Calculated properties

gas-phase dissociative electron attachment e⁻ + InF3(NHMe2) → InF3⁻ + HNMe2
functional: CCSD(T)//ωB97X-D3(BJ)
remark: not checked against measurements
thermochemical threshold energy at 0 K: -0.73 eV

gas-phase ion-pair formation e⁻ + GeH3(NEt2) → GeH2(NEt2)⁺ + H⁻ + e⁻
functional: CCSD(T)//ωB97X-D3(BJ)
remark: not checked against measurements
thermochemical threshold energy at 0 K: 8.89 eV

the gas-phase dissociative electron attachment e⁻ + CoCp(CO)(NMe3) → CoCp(CO)⁻ + NMe3
functional: r2SCAN-D4//ωB97X-D3(BJ)
remark: not checked against measurements; a ground state's spin is unsure
thermochemical threshold energy at 0 K: -0.42 eV

gas-phase dissociative electron attachment e⁻ + RhCp(OH2) → Rh(OH2)⁻ (as loosely held pieces) + Cp
functional: CCSD(T)//ωB97X-D3(BJ)
remark: not checked against measurements
thermochemical threshold energy at 0 K: 2.44 eV

the gas-phase dissociative ionization e⁻ + Y(NH2)(OiPr)2 → Y(OiPr)2 + NH2⁺ + 2 e⁻
functional: B2GP-PLYP-D3(BJ)//ωB97X-D3(BJ)
remark: not checked against measurements
thermochemical threshold energy at 0 K: 15.05 eV

gas-phase dissociative ionization e⁻ + Mg(NH2)(NEt2) → Mg(NH2) + NEt2⁺ (rearranged) + 2 e⁻
functional: CCSD(T)//ωB97X-D3(BJ)
remark: not checked against measurements
thermochemical threshold energy at 0 K: 8.26 eV

process e⁻ + TaCl4(Me-amd)(g) → TaCl4⁺(g) + Me-amd(g) + 2 e⁻, Me-amd: N,N'-dimethylacetamidinato
functional: ωB97M-V//ωB97X-D3(BJ)
remark: not checked against measurements
thermochemical threshold energy at 0 K: 11.26 eV

gas-phase ion-pair formation e⁻ + Ti(NHMe)(NMe2)3 → Ti(NHMe)(NMe2)2⁺ + NMe2⁻ + e⁻
functional: B2GP-PLYP-D3(BJ)//ωB97X-D3(BJ)
remark: not checked against measurements
thermochemical threshold energy at 0 K: 8.54 eV

gas-phase dissociative electron attachment e⁻ + La(NH2)(OEt)2 → La(OEt)2⁻ + NH2
functional: r2SCAN-D4//ωB97X-D3(BJ)
remark: not checked against measurements
thermochemical threshold energy at 0 K: 3.17 eV

gas-phase dissociative ionization e⁻ + ScH(NMe2)2 → ScH(NMe2)⁺ + NMe2 + 2 e⁻
functional: ωB97M-V//ωB97X-D3(BJ)
remark: not checked against measurements
thermochemical threshold energy at 0 K: 9.62 eV

the gas-phase dissociative electron attachment e⁻ + GeMe2(CF3) → GeMe(CF3)⁻ + CH3
functional: CCSD(T)//ωB97X-D3(BJ)
remark: not checked against measurements
thermochemical threshold energy at 0 K: 0.64 eV

gas-phase dissociative electron attachment e⁻ + SnCpMe3 → SnCpMe2⁻ + CH3
functional: ωB97M-V//ωB97X-D3(BJ)
remark: not checked against measurements
thermochemical threshold energy at 0 K: 0.82 eV

gas-phase dissociative ionization e⁻ + NbPhF4 → NbPhF3 + F⁺ + 2 e⁻
functional: PBE0-D3(BJ)//ωB97X-D3(BJ)
remark: not checked against measurements
thermochemical threshold energy at 0 K: 22.67 eV

gas-phase ion-pair formation e⁻ + TeH(hmds) → Te(hmds)⁺ + H⁻ + e⁻, hmds: bis(trimethylsilyl)amido
functional: ωB97M-V//ωB97X-D3(BJ)
remark: not checked against measurements
thermochemical threshold energy at 0 K: 9.05 eV

gas-phase dissociative electron attachment e⁻ + SiF3(StBu) → SiF3⁻ + StBu
functional: CCSD(T)//ωB97X-D3(BJ)
remark: not checked against measurements
thermochemical threshold energy at 0 K: 1.71 eV

the gas-phase dissociative electron attachment e⁻ + BMe2(NC4H8) → BMe(NC4H8)⁻ + CH3, ligand: pyrrolidino
functional: CCSD(T)//ωB97X-D3(BJ)
remark: not checked against measurements
thermochemical threshold energy at 0 K: 4.36 eV

gas-phase dissociative ionization e⁻ + TeMePh → TePh + CH3⁺ + 2 e⁻
functional: B2GP-PLYP-D3(BJ)//ωB97X-D3(BJ)
remark: not checked against measurements
thermochemical threshold energy at 0 K: 11.89 eV

gas-phase dissociative ionization e⁻ + W(CO)5(PMe3) → W(CO)5 + PMe3⁺ + 2 e⁻
functional: PBE0-D3(BJ)//ωB97X-D3(BJ)
remark: not checked against measurements
thermochemical threshold energy at 0 K: 9.96 eV

gas-phase dissociative ionization e⁻ + MnCp(C2H4)(CO)2 → Mn(C2H4)(CO)2⁺ + Cp + 2 e⁻
functional: ωB97M-V//ωB97X-D3(BJ)
remark: not checked against measurements; the double hybrid and the other functionals disagree
thermochemical threshold energy at 0 K: 9.72 eV

gas-phase dissociative ionization e⁻ + SbCl2(NMe2) → SbCl2 + NMe2⁺ (rearranged) + 2 e⁻
functional: ωB97M-V//ωB97X-D3(BJ)
remark: not checked against measurements
thermochemical threshold energy at 0 K: 8.12 eV

gas-phase dissociative ionization e⁻ + PtHMe(cod) → PtMe(cod) + H⁺ + 2 e⁻, cod: 1,5-cyclooctadiene
functional: r2SCAN-D4//ωB97X-D3(BJ)
remark: not checked against measurements
thermochemical threshold energy at 0 K: 17.05 eV

the gas-phase dissociative ionization e⁻ + SeMe(OtBu) → SeMe⁺ + OtBu + 2 e⁻
functional: CCSD(T)//ωB97X-D3(BJ)
remark: not checked against measurements
thermochemical threshold energy at 0 K: 11.25 eV

gas-phase ion-pair formation e⁻ + Cu(nacnac)(N2) → Cu(N2)⁻ + nacnac⁺ (rearranged) + e⁻, nacnac: N,N'-dimethyl-2,4-pentanediiminato
functional: B2GP-PLYP-D3(BJ)//ωB97X-D3(BJ)
remark: not checked against measurements
thermochemical threshold energy at 0 K: 7.65 eV

gas-phase dissociative electron attachment e⁻ + NbCl5(PMe3) → NbCl5⁻ + PMe3
functional: B2GP-PLYP-D3(BJ)//ωB97X-D3(BJ)
remark: not checked against measurements
thermochemical threshold energy at 0 K: -1.58 eV

gas-phase dissociative ionization e⁻ + SnMe2(NMe2) → SnMe2 + NMe2⁺ (rearranged) + 2 e⁻
functional: CCSD(T)//ωB97X-D3(BJ)
remark: not checked against measurements
thermochemical threshold energy at 0 K: 7.36 eV

the gas-phase dissociative ionization e⁻ + InMe2Ph → InMe2⁺ + Ph + 2 e⁻
functional: CCSD(T)//ωB97X-D3(BJ)
remark: not checked against measurements
thermochemical threshold energy at 0 K: 9.12 eV

the gas-phase ion-pair formation e⁻ + Pt(vtms)(CO)2 → Pt(CO)2⁻ + SiMe3(vinyl)⁺ + e⁻, vtms: vinyltrimethylsilane
functional: r2SCAN-D4//ωB97X-D3(BJ)
remark: not checked against measurements
thermochemical threshold energy at 0 K: 9.01 eV

gas-phase dissociative ionization e⁻ + TaCl4(SMe) → TaCl4 + SMe⁺ (rearranged) + 2 e⁻
functional: B2GP-PLYP-D3(BJ)//ωB97X-D3(BJ)
remark: not checked against measurements
thermochemical threshold energy at 0 K: 10.84 eV

gas-phase dissociative electron attachment e⁻ + S(OH)(OtBu) → S(OtBu)⁻ + OH
functional: ωB97M-V//ωB97X-D3(BJ)
remark: not checked against measurements
thermochemical threshold energy at 0 K: 1.52 eV

the gas-phase ion-pair formation e⁻ + BMe2(acac) → BMe2⁺ + acac⁻ + e⁻, acac: acetylacetonato
functional: CCSD(T)//ωB97X-D3(BJ)
remark: not checked against measurements
thermochemical threshold energy at 0 K: 8.96 eV

gas-phase dissociative electron attachment e⁻ + ScCl2(NMe2) → ScCl2⁻ + NMe2
functional: PBE0-D3(BJ)//ωB97X-D3(BJ)
remark: not checked against measurements
thermochemical threshold energy at 0 K: 2.38 eV

gas-phase ion-pair formation e⁻ + Ti(OMe)4(SMe2) → Ti(OMe)4⁻ + Me2S⁺ + e⁻
functional: r2SCAN-D4//ωB97X-D3(BJ)
remark: not checked against measurements
thermochemical threshold energy at 0 K: 8.67 eV